Compound  Space group  Method  Mixing enthalpy with respect to P-1 Hg3As2Cl2 and P-1 Hg3P2Cl2 [meV atom⁻¹]
Hg3AsPCl2  P1  rev-vdW-DF2  4.795